Computed values

| crystal | space group | case | theory | remark | result |
|---|---|---|---|---|---|
| cubic gallium arsenide | - | Sb_Ga, q = +1, 1 unpaired spin, without phonon-carrier scattering | r²SCAN + T-matrix and Boltzmann transport | this method missed its lab check on dopants that give free carriers; the defect's scattering is probably a little low; leaves out scattering by the defect's spin or reorientation | critical defect concentration for a 10% drop in κ_L at 300 K 2.9e+18 cm⁻³; critical defect concentration for a 50% drop in κ_L at 300 K 7.9e+19 cm⁻³ |
| InGaZnO4 | P2/m | Zn on Ga's site, Ga and Zn ordered in rows, charge -1, atom: Zn with 5 O at 1.98 to 2.33 Å, part of the defect | DFT (r2SCAN) | - | net Bader charge on Zn in the ground state 1.33 e; Zn Bader charge variation ΔQ with respect to the perfect lattice 0.00 e |
| the reaction AlH3* → AlH2* + H* on Al-terminated γ-TiAl(110) | - | - | rev-vdW-DF2 | this method missed its lab check | E_TS − E_IS, with the adsorbed reactant as initial state 0.01 eV; apparent activation energy relative to the gas-phase reactant -2.01 eV |
| 1L SnS2 on 1L GaS with parallel alignment and AbbA-CaB stacking order | - | stacking listed bottom to top, anions in uppercase, layers strained to a common in-plane lattice constant | rev-vdW-DF2 | not checked against measurements | vacuum-aligned VBM (upper-side vacuum) -6.301 eV; CBM energy referenced to the top-surface vacuum level -5.437 eV |
| O interstitial in 4:1:1 (In:Ga:Zn) amorphous In-Ga-Zn oxide | - | peroxide dumbbell when relaxed at charge 0, O–Zn 2.04 Å and O–In 2.20/2.46 Å at one end, O–In 2.10/2.35 Å at the other, ε_F at CBM, vs. ½O2 | DD-PBE0 | a learned potential made the glass; not checked against measurements, and a related check on crystals missed; a single hole may be bound too weakly; one site in one model | charged-state formation energy (q = -1) 0.44 eV |
| Σ57 (227)[1-10] symmetric tilt grain boundary in bcc W | - | - | PBEsol + Landauer transport | the same calculation in r2SCAN missed its lab check | specific resistance 1.35 fΩ m²; average electron reflection coefficient 56.1 %; Landauer conductance per unit area 0.4149 ×10¹⁵ S/m² |
| gas-phase reaction Sn(tBu)(NMe2)3 → SnH(NMe2)3 + Me2C=CH2 | - | - | CCSD(T)//PBE0-D3(BJ) | not checked against measurements | one-step enthalpic barrier at 298 K 307.8 kJ/mol |
| α-quartz SiO2 | P3221 | C on Si's site next to interstitial Na, charge 0, C1 symmetry, local vibrational mode: the 2nd highest of 2, in a phonon gap | PBEsol at r²SCAN's lattice | its lab check passed, but had no case like this; may lie within the host's longitudinal optical band | harmonic frequency 867 1/cm |
| aluminum arsenide (AlAs) | F-43m, cubic | Shockley partial of 90° character, Burgers vector 1/6⟨112⟩, line along ⟨110⟩, glide plane (111), core structure: glide set, with the single-period reconstruction, dipole array with cores 20 Å apart | DFT (r2SCAN) | not checked against measurements; the cell has little or no gap, so it may not be converged | smallest Al-As bond distance at the Al core 2.42 Å; d_max(Al–As) at the Al core 2.55 Å; Al–Al bond distance in the Al core 2.68 Å |
| isolated O adatom on a freestanding 2H-phase WSe2 monolayer biaxially stretched by 2% | - | - | r²SCAN+rVV10 | the same atoms are lower as another defect; not checked against measurements | zero-charge defect formation energy, O2 gas reservoir 0.39 eV |
| amorphous 4:2:3 indium-gallium-zinc oxide | - | O atom (bonded to 3 In and 1 Ga; 2.61 Å from the defect) at an O vacancy holding two H (charge +2; as one H on metal and a hydroxyl; the missing O was bonded to 4 In; nearest metals In at 2.1 Å, In at 2.3 Å, In at 2.6 Å, In at 2.6 Å and In at 3.3 Å) | DFT (r2SCAN) | not checked against measurements; a learned potential made the glass; without the cell's charged background, about 0.2 eV higher per unit of positive charge; with the core hole its sign may differ | initial-state O 1s core-level binding energy shift relative to the O average in the defect-free film -0.01 eV; ΔE_B(O 1s, initial state) with respect to the same site in the defect-free cell 0.38 eV |
| an isolated pair of neutral Ga and I atoms | - | lowest electronic state found, head-on collision, by centre-of-mass energy | scalar-relativistic Hartree-Fock | not checked against measurements | classical turning point at 1 eV 1.975 Å; classical turning point at 3 eV 1.878 Å; classical turning point at 10 eV 1.682 Å; classical turning point at 30 eV 1.434 Å; classical turning point at 100 eV 1.138 Å; classical turning point at 300 eV 0.897 Å |
| rhombohedral-stacked WS2 bilayer in the AbA BcB configuration | - | +2% equibiaxial strain, bottom-up stacking notation, uppercase anions | HSE06 on r²SCAN+rVV10 geometries | not checked against measurements | VB1–VB2 splitting at K 59 meV; average electrostatic potential at the top-layer atoms relative to the bottom-layer atoms -53.1 mV |
| Al7BN8 | Cm | La on B's site, an ordered alloy | DD-RSH-CAM | this charge state isn't settled | shortest La–N bond length, q = +2 2.26 Å; La dopant offset from the lattice site at q = +2 0.17 Å; shortest La–N bond length, q = +1 2.29 Å; La dopant offset from the lattice site at q = +1 0.09 Å; shortest La–N bond length, q = 0 2.31 Å; La dopant offset from the lattice site at q = 0 0.11 Å |
| polar orthorhombic (Pca21) Hf0.5Zr0.5O2 with Y on 6.25% of the cation sites and compensating vacancies on 1.56% of the O sites | - | stress-free, one quasi-random Hf15Zr15Y2O63 cell, single domain, axis 1 the long one and 3 along the polarization as counted from fluorite | hybrid DFT (HSE06) | not checked against measurements | piezoelectric tensor component e33 -1.19 C/m²; piezoelectric tensor component e31 -1.58 C/m²; piezoelectric tensor component e32 -1.47 C/m²; piezoelectric tensor component e15 -0.26 C/m²; piezoelectric tensor component e24 0.56 C/m² |
| initial complex formed between CuCl and H2O2 in the gas phase before protolytic cleavage to Cu(OOH) and HCl | - | spin singlet | ωB97X-D3(BJ) | - | distance between the H and Cl atoms that become bonded in the reaction 4.55 Å; bond order (Mayer) of the H–Cl bond formed on going from reactants to products 0.00 |
| the gas-phase dissociative electron attachment e⁻ + Nb(O)H3 → Nb(O)H2⁻ + H | - | - | ωB97M-V//ωB97X-D3(BJ) | not checked against measurements | reaction threshold energy from thermochemistry at 0 K 1.37 eV |
| clean (111) facet of Cu2O | - | ordered monolayer of the phosphonic acid C4H11O3P (R-PO(OH)2 → RPO3H* + H*, R = butyl, H* on a surface anion), surface density 3.23 molecules per nm², 1 in each cell | BEEF-vdW on rev-vdW-DF2 geometries | not checked against measurements; a non-stoichiometric surface may be more stable; includes a rearrangement of the surface | reaction energy per molecule relative to the uncoated surface and gas-phase molecules (negative = favorable) -2.19 eV |
| amorphous 1:2:1 indium-gallium-zinc oxide | - | O atom (neighbours Ga at 1.89 Å (which has 4 O), Ga at 1.91 Å (5 O), Zn at 2.14 Å (4 O), In at 2.29 Å (6 O)), defect-free, melt-quenched sample 3 | r²SCAN ΔSCF | not checked against measurements; a learned potential made the glass | O 1s core-level binding energy shift relative to the O average in the defect-free film 0.62 eV |
| formation of the CO⁺/InBr3⁻ ion pair in electron collisions with free InBr3(CO) molecules | - | - | ωB97M-V//ωB97X-D3(BJ) | not checked against measurements | reaction threshold energy from thermochemistry at 0 K 12.08 eV |
| amorphous 2:3:1 indium-gallium-zinc oxide | - | O atom (bonded to 1 In, 2 Ga and 1 Zn at 1.92 to 2.43 Å), defect-free, melt-quenched sample 1 | HSE06 on r²SCAN geometries | such values missed their lab check; a learned potential made the glass | ¹⁷O quadrupolar coupling constant C_Q 3.72 MHz |
| N in place of one Ti atom 0.8 Å below the Si/Ti-terminated TiSi(210) surface | - | axes b < c < a, N relaxes off the site | rev-vdW-DF2 | - | Δz of N from the topmost clean-surface atoms (positive outward) -1.91 Å; distance of N from the ideal lattice position 1.76 Å; N–Si nearest-neighbour distance 1.83 Å; N–Ti nearest-neighbour distance 1.96 Å; AIM atomic charge q_N -1.68 e; maximum relaxation distance of any host atom 0.37 Å |
| dissociative attachment of an electron to an isolated Ta(NH2) molecule yielding NH2⁻ and atomic Ta | - | - | r²SCAN-D4//ωB97X-D3(BJ) | not checked against measurements; an atom's spin-orbit lowering may be too small | reaction threshold energy from thermochemistry at 0 K 3.59 eV |
| a-In-Zn-O (cation ratio In:Zn = 5:1) | - | In atom (bonded to 6 O; 3.98 Å from the defect) at an O vacancy (charge +2; the missing O was bonded to 4 In; nearest metals In at 2.1 Å, In at 2.2 Å, In at 2.4 Å, In at 2.8 Å and In at 3.6 Å) | DFT (r2SCAN) | not checked against measurements; a learned potential made the glass; without the cell's charged background, about 0.2 eV higher per unit of positive charge; with the core hole its sign may differ | initial-state In 1s core-level binding energy shift relative to the In average in the defect-free film -0.19 eV; ΔE_B(In 1s, initial state) with respect to the same site in the defect-free cell -0.13 eV |